## N dopant on the O site at the 180° (010) domain wall in orthorhombic Pca2_1 Hf₀.₅Zr₀.₅O₂, with the tetragonal pattern reversed and the polar layers in register, which is locally Pbca, cations ordered in planes that alternate along c, charge -1, defect at (0.25, 0.25, 0.25) of the non-polar parent's cell, 4-fold O site, one defect per 53 Å² of wall
r2SCAN+rVV10 results
shortest N bond length at the most stable site at the domain wall: 2.10 Å
net Bader charge of N at its preferred position at the wall: -1.70 e
min. N bond length (preferred domain): 2.09 Å
net Bader charge of N in the lower-energy domain: -1.70 e